Computed values

formula & functional & remark & adsorption energy relative to the free atom (negative = bound) [eV] \\
\hline
Ag monomer on Rh(111) & r2SCAN+rVV10 & this method missed its lab check on metal adatoms; the slab's magnetism may be an artefact & -2.864 \\
Pt monomer on Cu(110) & GGA-PBEsol & the same calculation in r2SCAN+rVV10 missed its lab check on metal adatoms & -6.038 \\